Cu₃Al₂W₂O₁₂ [Pn3̄, #201], (100) slab
functional: r²SCAN+U
surface energy per unit area: 1.32 J m-2

CsLi₂Ba₂Pt₂ [I4/mmm, #139], (001) slab
functional: r²SCAN+rVV10
surface energy per unit area: 0.10 J m-2

Ca₂Pb₂MgSnTe₆ [C2/m, #12], (001) slab
functional: r²SCAN+rVV10
surface energy per unit area: 0.45 J m-2

A15 Nb3Ge [Pm-3n], (210) surface
functional: r²SCAN+rVV10
surface energy per unit area: 2.39 J m-2

BaGdO2F [Imma], (140) surface
functional: r2SCAN
surface energy per unit area: 0.82 J m-2

WSi₂ [C2/m, #12], (041) slab
functional: PBEsol
surface energy per unit area: 2.30 J m-2

Ba₃Ca₄H₁₂BrCl [P6̄, #174], (112̄0) slab
functional: r2SCAN
surface energy per unit area: 0.41 J m-2

In₅Ga₃O₁₂ [P6₃/mmc, #194], (213̄0) slab
functional: r2SCAN
surface energy per unit area: 1.56 J m-2